Formula & Symmetry & Case & Functional & Remark & Result \\
\hline
Ti$_{2}$RuNiGe$_{2}$ & Pmn2$_{1}$, #31 & - & DFT-PBEsol & - & volume 14.3 Å³ per atom \\
Ru2IrO6 & - & (0001) film, about 8 Å thick ({111} on the underlying cubic axes), with Se for the outermost O & PBEsol+SOC & - & work function 5.16 eV \\
Sr$_{2}$AgCu$_{3}$Sb$_{4}$ & C222, #21 & - & DFT-PBEsol & - & lattice constant a 6.449 Å; lattice constant b 6.460 Å; lattice constant c 10.83 Å \\
Hf2NbCN2 & I4mm & (110) surface, 11.2 Å film & DFT-HSE06 & doubtful: it includes the strain energy of another functional's geometry & surface energy 1.52 J/m² \\
In6N5As & P31m & neutral As-on-In antisite (site 2 of 3), 36-atom cell, from the pure elements & DFT-HSE06 & - & formation energy 2.40 eV \\
Ti$_{5}$Se$_{4}$ & I4/m, #87 & - & PET-OMAD-S (machine-learned potential) & - & formation energy -1.15 eV per atom \\
CuBSSe & I2$_{1}$2$_{1}$2$_{1}$, #24 & Ga$_{B}$ defect, 1/10 substitution & DFT-PBEsol & - & substitution energy -0.60 eV \\
Co$_{2}$Pt$_{7}$ & Fmmm, #69 & - & DFT-HSE06 & - & density of states within about 0.2 eV of the Fermi level 0.462 states/eV per atom; spin polarisation near the Fermi level 2.70 %; largest spin moment on one atom 2.489 μB \\
Chevrel phase CaMo$_{6}$Se$_{8}$ & - & Te$_{Se}$ defect (next to 1 Ca and 3 Mo), 1/16 substitution & PET-MAD-S 1.6 (machine-learned potential) & - & substitution energy 0.90 eV \\
In$_{6}$AlP$_{6}$Sb & R3m, #160 & neutral Sb$_{P}$ defect (site 6 of 6), 42-atom simulation cell, with respect to the elemental phases & DFT-r2SCAN & - & formation energy 0.64 eV \\
PdAgSn$_{4}$ & P4/mmm, #123 & Pb$_{Sn}$ defect, 1/16 substitution & DFT-r2SCAN & - & lattice constant a 4.661 Å; lattice constant c 6.698 Å; mean distance from the doped site to its 10 nearest neighbours 3.169 Å; change in volume per atom 0.677 % \\
Sr$_{2}$NbN$_{3}$ & C2/c, #15 & - & DFT-HSE06 & - & calculated band gap 3.41 eV \\